Calculated properties

According to r²SCAN+rVV10 with PBEsol's Born charges and ε∞, anatase TiO2 with 1 Zr for Ti in 8 formula units ((001) film at -2% biaxial strain, space group P1, the ideal anatase cell's axes a ≤ b, single domain at 0 K and fixed strain) (remark: this method missed its lab check; r2SCAN+rVV10 missed a lab check of how strain shifts anatase's soft mode) has a field-induced polarization perpendicular to the film at 1 MV/cm, for the softer field polarity of 2.20 μC/cm² and a stored energy density U (E = 1 MV/cm, out of plane, softer polarity) of 1.10 J/cm³.
At the PBEsol level, rutile TiO2 with 2 Y for Ti and 1 O vacancy in 8 formula units (lowest arrangement found, (110) film at +2% biaxial strain, space group Imm2, the ideal rutile cell's axes a ≤ b, single domain at 0 K and fixed strain) (remark: the same calculation in r2SCAN+rVV10 missed its lab check; for one orientation of the dopants; r2SCAN+rVV10 missed a lab check of how strain shifts anatase's soft mode; undoped rutile TiO2 comes out much too soft) shows a field-induced polarization perpendicular to the film at 1 MV/cm, for the softer field polarity of 1.18 μC/cm² and a stored energy density U (E = 1 MV/cm, out of plane, softer polarity) of 0.59 J/cm³.